Calculated properties

r²SCAN predicts that the (111) surface of Fe2MoAl (Fm-3m) (ending in half a plane of Fe over Mo) has a WF of 4.06 eV.

r²SCAN predicts that the (10-11) face of Sr6Pd2Au (P-31m, No. 162) (outermost layer Sr, subsurface Sr and Pd) has a γ_surf of 0.52 J m⁻².